DFT results

Calculations on S substituting for O in a sheet of Ge2O3 (1 in 18) with PBEsol yield a ΔE_sub of 2.77 eV.
Calculations on a chlorine atom occupying an oxygen lattice site (site 4 of 5) in Na2H4NiSe2O10 (#2) (1 in 20) with HSE06 yield a ΔE_sub of 1.81 eV.
With MACE-MPA-0 (machine-learned potential), we obtain for Re substituting for Sb (5-fold site) in stibnite Sb2S3 (Pnma) (1 in 16) (remark: doubtful: it includes the strain energy of another functional's geometry) a ΔE_sub of 1.57 eV.
With SevenNet-0 (machine-learned potential), we obtain for an indium atom occupying a tin lattice site in SnAg3La4 (#139) (1 in 4) a ΔE_sub of 0.59 eV.
Calculations on Sb substituting for Si in Zr3Pd4Ge2Si2 (C2/m) (1 in 6) with HSE06 (remark: doubtful: it includes the strain energy of another functional's geometry) yield a ΔE_sub of 0.95 eV.
With r2SCAN, we obtain for N substituting for O (site 1 of 4) in SrSnO3 (C2221) (1 in 24) a ΔE_sub of 5.25 eV.
Calculations on a cadmium atom occupying a zinc lattice site in ZnCaSrPAs (#36) (1 in 6) with PBEsol yield a ΔE_sub of 0.24 eV.
Calculations on an indium atom occupying a germanium lattice site in AlCo2Ge (#123) (1 in 8) with r2SCAN (remark: doubtful: the cells may be in different spin or electronic states, so their differences needn't come from the stated change) yield a ΔE_sub of -1.00 eV.
Calculations on a sulfur atom occupying a tellurium lattice site in Pt2VSe4Te2 (#12) (1 in 6) with r2SCAN (remark: doubtful: it includes the strain energy of another functional's geometry) yield a ΔE_sub of -0.37 eV.
With PBEsol, we obtain for a magnesium atom occupying a titanium lattice site in AuTi3C (#221) (1 in 21) a ΔE_sub of 1.43 eV.
With PBEsol+D3(BJ), we obtain for a selenium atom occupying a tellurium lattice site (site 5 of 7) in Bi2Sb4S2Te7 (#156) (1 in 21) (remark: doubtful: it includes the strain energy of another functional's geometry) a ΔE_sub of 0.12 eV.
With r2SCAN, we obtain for a phosphorus atom occupying a nitrogen lattice site in Sn2Ca4N (#141) (1 in 4) a ΔE_sub of 0.72 eV.
With r2SCAN, we obtain for a lithium atom occupying a zinc lattice site in Ga2Zn2MgBa (#164) (1 in 18) a ΔE_sub of 0.14 eV.
With HSE06, we obtain for a sulfur atom occupying a selenium lattice site (6-fold site) in AgScSe2 (#160) (1 in 14) a ΔE_sub of -0.16 eV.
Calculations on an indium atom occupying a tantalum lattice site (site 1 of 2) in 6R-tantalum disulfide (1 in 8) with rVV10 yield a ΔE_sub of 2.74 eV.
Calculations on a chromium atom occupying a nickel lattice site (site 1 of 2) in Ni3GeS4 (#121) (1 in 12) with BEEF-vdW (remark: doubtful: it includes the strain energy of another functional's geometry) yield a ΔE_sub of 0.07 eV.
Calculations on a cadmium atom occupying a silver lattice site (next to 2 Ag, 4 Cu, 2 In and 3 Sn) in Sn2InCu2Ag3 (#6) (1 in 12) with optB88-vdW (remark: doubtful: it includes the strain energy of another functional's geometry) yield a ΔE_sub of 0.09 eV.
Calculations on Ge substituting for Si (4-fold site) in La2Pt4AlSi3 (C222) (1 in 9) with r2SCAN yield a ΔE_sub of 0.25 eV.
With r2SCAN, we obtain for Fe substituting for Si (site 2 of 3) in HP2-SiS2 (P21/c) (1 in 12) (remark: doubtful: it includes the strain energy of another functional's geometry) a ΔE_sub of 2.44 eV.
With r2SCAN, we obtain for a tin atom occupying a palladium lattice site in B2 InPd (1 in 16) a ΔE_sub of 2.65 eV.
With r²SCAN+D4, we obtain for a mercury atom occupying a gallium lattice site in GaInS2 (#140) (1 in 8) a ΔE_sub of 2.31 eV.
Calculations on a germanium atom occupying an arsenic lattice site (site 1 of 3) in Al5As3Sb2 (#160) (1 in 21) with PET-OMAD-S (machine-learned potential) yield a ΔE_sub of 1.23 eV.
With BEEF-vdW, we obtain for a molybdenum atom occupying a titanium lattice site (5-fold site) in Ti4N3 (#65) (1 in 16) (remark: doubtful: it includes the strain energy of another functional's geometry) a ΔE_sub of 2.44 eV.
Calculations on a sodium atom occupying an indium lattice site in InGaZnO4 (IGZO) (#160) (1 in 7) with LDA (remark: doubtful: it includes the strain energy of another functional's geometry) yield a ΔE_sub of 4.00 eV.
With r2SCAN, we obtain for a silicon atom occupying an iridium lattice site in tetragonal IrV (1 in 16) a ΔE_sub of -0.12 eV.
With optB88-vdW, we obtain for a niobium atom occupying a tungsten lattice site (next to 3 Se and 3 Te) in W3TaSe6Te2 (#187) (1 in 9) (remark: doubtful: it includes the strain energy of another functional's geometry) a ΔE_sub of -1.10 eV.
Calculations on a bismuth atom occupying a selenium lattice site in Ag3NO3Se (#161) (1 in 4) with MACE-MPA-0 (machine-learned potential) yield a ΔE_sub of 0.54 eV.
Calculations on a gallium atom occupying a boron lattice site (site 1 of 3) in Nb2B3 (#15) (1 in 30) with rev-vdW-DF2 (remark: doubtful: it includes the strain energy of another functional's geometry) yield a ΔE_sub of 3.45 eV.
Calculations on Si substituting for P in LaCrP2O8 (P-3) (1 in 6) with r²SCAN+rVV10 yield a ΔE_sub of 0.75 eV.
Calculations on a strontium atom occupying a magnesium lattice site in VMgO2 (#12) (1 in 8) with r²SCAN+rVV10 yield a ΔE_sub of 1.91 eV.
With r2SCAN, we obtain for As substituting for S in BeCd3S4 (P-43m) (1 in 16) a ΔE_sub of 2.72 eV.
With PET-OMAD-S (machine-learned potential), we obtain for a germanium atom occupying a tin lattice site in Sn3Au2Pt (#167) (1 in 12) a ΔE_sub of 0.53 eV.